| Compound | Space group | Method | Result | measured |
|---|---|---|---|---|
| rutile manganous fluoride | - | r²SCAN+rVV10 | density ρ 4.00 g/cm³; formation energy with respect to competing phases -159 meV per atom; cohesive energy 4.65 eV/atom | density = 3.98 g/cm³ (single crystal), cohesive energy = 4.44 eV per atom (heats of formation) |
| rock-salt strontium monotelluride | Fm-3m | DFT (r2SCAN) | density ρ 4.74 g/cm³; formation energy with respect to competing phases -338 meV per atom; cohesive energy 4.07 eV/atom | density = 4.83 g/cm³ (rock-salt), cohesive energy = 165 kcal/mol, or 3.58 eV per atom |
| K2LiAlF6 | P63mc | DFT (PBE) | density ρ 2.84 g/cm³; formation energy with respect to competing phases 6 meV per atom; cohesive energy 4.57 eV/atom | K2LiAlF6 (high-temperature form, P3m1): density = 2.996 g/cm³ (single crystal, directly measured density) |
| LiSm2IrO6 | P21/c | DFT (r2SCAN) | density ρ 8.41 g/cm³; formation energy with respect to competing phases -18 meV per atom | - |